DFT results

* monoclinic Ti₃Bi₄O₁₂: HSE κL along the highest-κL direction (HSE06, 300 K) 1.43 W/m-K
* Sc2NF2 [P-3m1]: r²SCAN formation energy -3.14 eV/atom